## ZrHCl in R3̄m
r2SCAN+rVV10 results
energy of formation: -1.29 eV/atom